Calculated properties

r2SCAN+rVV10 gives an α-PbO2-type TiO2 supercell of 16 formula units with 1 Ti replaced by Al and another 1 by P (lowest in energy of the arrangements tried, cell shape and volume relaxed, space group P1) (remark: not checked against measurements; the α-PbO2-type cell's phonons weren't tested) a mean distance between titanium and its coordinating neighbours of 1.937 Å, an effective coordination number (ECoN) of Ti of 5.5, a mean distance between phosphorus and its coordinating neighbours of 1.725 Å, an effective coordination number (ECoN) of P of 5.8, a mean distance between aluminum and its coordinating neighbours of 1.901 Å and an effective coordination number (ECoN) of Al of 5.9.
rev-vdW-DF2 predicts that TiNI/TiN(100) with mixed N/Ti termination has a d_min(Ti–N), adsorbate Ti to surface N of 1.94 Å, a minimum Ti-Ti bond length between adsorbate and surface of 2.74 Å, a d_min(I–Ti), adsorbate I to surface Ti of 3.10 Å, a d_min(N–Ti), adsorbate N to surface Ti of 1.85 Å, an intramolecular Ti–I bond length of the adsorbed species of 2.74 Å and an intramolecular Ti–N bond length of the adsorbed species of 1.77 Å.
optB88-vdW//rev-vdW-DF2 gives H adatom on Ru(10-15) precovered with 13.3 O atoms per nm² (A = 1.35 nm²) (remark: the same calculation in rev-vdW-DF2 missed its lab check on clean surfaces; the layer rearranges into a higher form than its reference, and a lower one may exist; the search may have missed a lower arrangement of the layer) an energy of formation from H2(g) of 0.31 eV and a change in adsorbate binding energy from the clean surface (positive = weakened, negative = strengthened) of 0.92 eV.
ωB97M-V//ωB97X-D3(BJ) gives gaseous InMe(OiPr) (name: isopropoxo(methyl)indium) an energy of the optimised cation relative to the vertically ionised molecule of -1.03 eV and an anion energy change on optimisation from the neutral molecule's geometry of -0.41 eV.
r2SCAN+rVV10 predicts that an antiparallel bilayer of ZrSe2 with its upper layer shifted 5/12 of the cell's long diagonal from AbC CbA stacking (at -2% biaxial strain, sites lettered from the bottom, anions in capitals, AbC AcB is at 1/3) (remark: not checked against measurements) has a stacking energy ΔE_stack relative to the AbC AcB registry of 7.08 meV per unit cell, an interlayer spacing d (between the facing atomic planes) of 3.204 Å and a potential step (top vacuum minus bottom vacuum) of 53.2 mV.
HSE06 gives an O vacancy plus added NH near the interface between amorphous HfO2 and the amorphous In2O3 beneath it (at a depth of 1.0 Å in amorphous HfO2 from interface 1) (remark: one site in one model; the passivant doesn't stay bonded at the defect) a net spin moment of the cell at charge +2 of 0.00 μ_B.
HSE06 predicts that interstitial vanadium (V, which isn't a vacancy) in zinc-blende SiGe (F-43m) (an ordered alloy, in its lowest form at each charge) (remark: the spin is unsure; a charge isn't stable at this strain; not checked against measurements) has a charge transition level ε(+1/0) relative to the VBM at -2% biaxial strain in the (001) plane, most favorable defect orientation of 0.870 eV, a charge transition level ε(+1/0) relative to the VBM at +2% biaxial strain in the (001) plane, most favorable defect orientation of 0.962 eV and a Fermi level above EV at which the stable charge state changes between +1 and 0, for the lowest-energy defect orientation at +1% strain under uniaxial stress along [110] of 1.025 eV.
r2SCAN+rVV10 gives a shorted capacitor of polar (Pca21) ZrO2 (001) between SrO-ended SrVO3(001) electrodes (8 cation planes thick, cubic perovskite SrVO3 strained to fit the film, abrupt single-domain model, polarization counted from cubic fluorite, planes counted from the interface that the polarization points away from) (remark: not checked against measurements; the electrode is strained by up to 6.3%) a layer-projected DOS at the Fermi energy, cation layer 1 of 0.0015 per eV per cation, a layer-projected DOS at the Fermi energy, cation layer 2 of 5.4e-05 per eV per cation, a layer-projected DOS at the Fermi energy, cation layer 3 of 3.3e-06 per eV per cation, a layer-projected DOS at the Fermi energy, cation layer 4 of 5e-07 per eV per cation, a layer-projected DOS at the Fermi energy, cation layer 5 of 3.3e-06 per eV per cation and a layer-projected DOS at the Fermi energy, cation layer 6 of 4.5e-05 per eV per cation.
r²SCAN gives AuGa (Pnma, no. 62) (at the r2SCAN equilibrium geometry, lattice constants ordered b < a < c) a ballistic conductance per unit area across the (001) plane of 0.437 ×10¹⁵ S/m², a ballistic conductance per unit area across the (100) plane of 0.680 ×10¹⁵ S/m², a ballistic conductance per unit area across the (010) plane of 0.494 ×10¹⁵ S/m², a ballistic conductance per unit area across the (110) plane of 0.579 ×10¹⁵ S/m², a ballistic conductance per unit area across the (101) plane of 0.604 ×10¹⁵ S/m² and a ballistic conductance per unit area across the (011) plane of 0.501 ×10¹⁵ S/m².
r2SCAN+rVV10 gives the reaction [C5HF6O2]* + MoO2Cl2 → Cl* + [C5HF6O2]MoO2Cl at a full inhibitor layer of hexafluoroacetylacetone (enol) (bound by Hhfac + NH2* → C5HO2F6* + NH3; 1.7 per nm²), less one molecule per cell, on amorphous Si3N4 with 4.3 NH2 and 4.3 NH per nm² (1.16 nm² cell) (remark: one patch of a glass that a learned potential made; the slab has a lower form) a transition-state Mo–O distance (reacting atoms) of 2.49 Å, a transition-state Cl–Si distance (reacting atoms) of 3.21 Å, a transition-state Mo–Cl distance (reacting atoms) of 2.40 Å and a transition-state O–Si distance (reacting atoms) of 3.05 Å.
r2SCAN+rVV10 predicts that Cs adatom on a free-standing 1H-WS2 monolayer with a V_S2 column vacancy (top and bottom S of the same column missing) (where the adatom comes to rest) (remark: this method missed its lab check) has an out-of-plane distance from the center plane of the sheet of 3.71 Å.
PBE0-D3(BJ)//ωB97X-D3(BJ) gives gaseous ZrBr (name: zirconium monobromide) (remark: not checked against measurements) an anion vertical electron detachment energy (VEDE) of 1.04 eV.
r²SCAN predicts that ZrO2 (polar orthorhombic Pca2₁) doped with Y on 12.5% of the cation sublattice and charge-balanced by vacancies on 3.12% of O sites ((001) layer biaxially strained by +2%, one Zr28Y4O62 quasirandom cell, no configurational averaging) (remark: not checked against measurements; a more distorted form of the stress-free polar phase is lower) has a calculated E_gap (counting any defect levels) of 3.91 eV.
dielectric-dependent range-separated hybrid r2SCAN predicts that interstitial Se inside the layer in free-standing monolayer WSe2 (2H) under 2% biaxial tension has a most stable charge state for EF at midgap of 0.00 e, a maximum stable charge state of 2 e and a most negative stable charge state of -1 e.
ωB97M-V//ωB97X-D3(BJ) predicts that e + CF3CO → F + CF2CO+ + 2e (dissociative ionization, gas phase) (parent molecule: trifluoroacetyl radical) (remark: not checked against measurements) has a thermodynamic threshold energy at 0 K of 13.13 eV.
LC-ωPBE-D3(BJ)/SMD//B3LYP-D4 gives Si–Si bond scission in SiH(GeH3)(SiH3)-SiH3 (SiGe cluster model) by aqueous F⁻ (associative pathway, 3 additional explicit waters, etchant concentration 1 mol/L) (remark: this method missed its lab check) a Gibbs free energy barrier at 25 °C (largest rise from the reactants or any preceding minimum) of 131.9 kJ/mol and a decadic logarithm of the Eyring–Polanyi rate per bond in s⁻¹ at 25 °C with etchant at 1 mol dm⁻³ of -10.3.
ωB97M-V//ωB97X-D3(BJ) gives the gas-phase dissociative ionization e⁻ + HfF4(PMe3) → HfF3(PMe3)⁺ + F + 2 e⁻ (remark: not checked against measurements) a thermodynamic threshold energy at 0 K of 12.26 eV.
HSE06 on r2SCAN geometries gives a Ga atom (bonded to 4 O; 3.67 Å from the defect) (the higher in coupling of 2 such) at an O vacancy holding one H (charge -1; as H on metal; the missing O was bonded to 2 Ga and 2 Zn; nearest metals Ga at 1.8 Å, Zn at 2.6 Å, Zn at 2.8 Å, Zn at 3.3 Å and Zn at 3.4 Å) in amorphous GaZnO_x (Ga/Zn = 1/2) (remark: such values missed their lab check; a learned potential made the glass; metals trap two of the electrons, and in HSE06 such forms are almost never as stable as charge +1; includes a lasting rearrangement of the glass) a C_Q(⁷¹Ga) of 22.2 MHz.
r²SCAN gives an In atom (bonded to 5 O; 2.91 Å from the defect) at interstitial H (charge -1; as a hydroxyl; nearest metals In at 2.5 Å, Ga at 2.5 Å, In at 2.6 Å, In at 2.6 Å and In at 2.9 Å) in amorphous In-Ga oxide (In:Ga = 2:1) (remark: such values missed their lab check, which had only other elements; a learned potential made the glass; it may ionize in a larger cell; metals trap two of the electrons, and in HSE06 such forms are almost never as stable as charge +1; includes a lasting rearrangement of the glass) a ¹¹⁵In quadrupolar coupling constant C_Q of 256 MHz and an electric-field-gradient (EFG) asymmetry η of 0.39.
transition-state theory on optB88-vdW//r2SCAN+rVV10 predicts that the reaction MoCl5 → MoCl4* + Cl* at a full inhibitor layer of acetylacetone (enol) (bound by Hacac → C5H7O2* + ½ H2; 2.4 per nm²), less one molecule per cell, on bare Pt(111) (1.67 nm² cell, gas at 10 Pa) (remark: not checked against measurements; its electronic state is in doubt; with estimated vibrations) has an Arrhenius activation energy of the reaction from the adsorbed state at 400 °C of 0.34 eV, a log10 of the rate constant from the adsorbed state in s⁻¹ at 400 °C of 10.7 and a log10 of the one-way (forward) rate per site in s⁻¹ at 400 °C, with no reverse reaction of 4.1.
r²SCAN predicts that wurtzite Al0.67Sc0.33N with Ga on 8.33% of the cation sites ((0001) film at -2% biaxial strain, one quasi-random Al28Sc16Ga4N48 cell, single domain) (remark: the same calculation in r2SCAN+rVV10 missed its lab check) has an effective piezoelectric coefficient d33,f of a clamped film along the film normal of 6.14 pm/V.
HISS predicts that the H interstitial complexed with Si-site P in 4H-carborundum (at a hexagonal (h) Si lattice site, total spin moment 1 μB in the +1 charge state and 0 μB in the 0 charge state, a metastable rather than ground state in the +1 charge state) (remark: one charge is never the lowest (negative U); this method missed its lab check) has an E(+1/0) - E_VBM of 0.93 eV and an E_CBM - E(+1/0) of 2.75 eV.
r2SCAN+rVV10 predicts that a SrTiO3/SrHfO3 superlattice (perovskite structure, (001) orientation) (unstressed stack of alternating 1- and 1-cation-plane slabs, Pc) (remark: not checked against measurements; its symmetry isn't settled) has a Δr_max(O) from the ideal site of 0.51 Å.
r2SCAN+rVV10 gives Zn+Ti co-substituted rocksalt AlN (cation-site fractions: 12.5% Zn, 12.5% Ti) (0 GPa, Al36Zn6Ti6N48 quasirandom supercell, single configuration) a Q_Bader(Al), mean of 2.54 e, a Q_Bader(Ti), mean of 2.10 e, a Q_Bader(Zn), mean of 1.21 e and a Q_Bader(N), mean of -2.32 e.